Simulation summary

* FeO₃ in Pm3̄m, no. 221: r2SCAN+U theoretical band gap 0.0 eV
* BiHgOS in C2/m, no. 12: hybrid DFT (HSE06) theoretical band gap 2.4 eV
* CaC2-type BaO₂: hybrid DFT (HSE06) theoretical band gap 3.8 eV
* Ta₂Ni₂BP in Pmc2₁, no. 26: DFT-PBE theoretical band gap 0.0 eV
* Sr₃Lu₄O₉ in C2/m, no. 12: r2SCANh theoretical band gap 4.3 eV
* MgTiS₂Cl₂ in P3̄m1, no. 164: r2SCAN+rVV10 theoretical band gap 0.6 eV
* Ra₂BaPoO₆ in Fm3̄m, no. 225: hybrid DFT (HSE06) theoretical band gap 3.8 eV
* Ba₂PtH₆ in Cmce, no. 64: DD-r2SCANH with spin-orbit coupling theoretical band gap 3.0 eV
* Ag2ZnGeTe4 in I-42m: hybrid DFT (HSE06) theoretical band gap 0.3 eV
* BaP₂N₄ in I4̄m2, no. 119: DFT (r2SCAN) theoretical band gap 2.8 eV
* Ba4NI4F in I222: hybrid DFT (HSE06) theoretical band gap 2.5 eV
* KGaCl₄ in I4̄, no. 82: hybrid DFT (HSE06) theoretical band gap 6.1 eV
* ordered Y₂Se₂.₅S₀.₅ in Pmc2₁, no. 26: hybrid DFT (HSE06) theoretical band gap 1.2 eV
* Rb2PdI5 in Cmmm: hybrid DFT (HSE06) theoretical band gap 0.5 eV
* stibivanite (VSb₂O₅) in C2/c, no. 15: DFT (r2SCAN) theoretical band gap 1.8 eV
* GdCu₂ in P6/mmm, no. 191: DFT-PBE theoretical band gap 0.0 eV
* Pb(OH)₂ in Pnnm, no. 58: hybrid DFT (HSE06) theoretical band gap 3.2 eV
* Heusler LiNi₂Sn: DFT-PBE theoretical band gap 0.0 eV
* CaHo₂ZrN₄ in Fmm2, no. 42: hybrid DFT (HSE06) (remark: 4f levels left out) theoretical band gap 1.8 eV
* Ca2P2Se6 in R-3: r2SCAN+rVV10 theoretical band gap 2.6 eV
* Rb₃CuSnO₅ in P2₁/m, no. 11: hybrid DFT (HSE06) theoretical band gap 2.0 eV
* MnCoIrGe in R3̄m, no. 166: DFT (r2SCAN) theoretical band gap 0.0 eV
* YPt₅Sb in R3̄m, no. 166: DFT (r2SCAN) theoretical band gap 0.0 eV
* La₂RhCd in Fm3̄m, no. 225: DFT (r2SCAN) theoretical band gap 0.0 eV